Calculated properties

Calculations on In3Ga4AlN8 in Pm with PET-OMat-S (machine-learned potential) yield a shear modulus (Hill average) of 81.65 GPa, a Young's modulus (Hill average) of 206.7 GPa, a Poisson's ratio (Hill average) of 0.266 and a Vickers hardness (empirical estimate) of 12.33 GPa.
With PET-OMat-S (machine-learned potential), we obtain for orthorhombic Nb3CN2 in Amm2 a shear modulus (Hill average) of 185.1 GPa, a Young's modulus (Hill average) of 459.5 GPa and a Poisson's ratio (Hill average) of 0.241.
With PBEsol, we obtain for Si3GeSn2 in Imm2 a shear modulus (Hill average) of 41.97 GPa, a Young's modulus (Hill average) of 104.2 GPa, a Poisson's ratio (Hill average) of 0.241, a Vickers hardness (empirical estimate) of 6.338 GPa, a longitudinal speed of sound in a polycrystal of 5.298 km/s and a transverse speed of sound in a polycrystal of 3.094 km/s.
With PET-MAD-S 1.6+D3(BJ) (machine-learned potential), we obtain for cubic cadmium selenide in F-43m a shear modulus (Hill average) of 14.57 GPa, a Young's modulus (Hill average) of 39.87 GPa, an elastic constant C11 of 61.47 GPa, an elastic constant C12 of 44.89 GPa, an elastic constant C44 of 21.25 GPa and a Poisson's ratio (Hill average) of 0.368. When CdSe (F-43m) is measured, the Young's modulus is 53 GPa (film, on GaSb (211)B substrate, nanoindentation). When CdSe (P63mc) is measured, the shear modulus is 15.3 GPa and the Poisson's ratio is 0.37.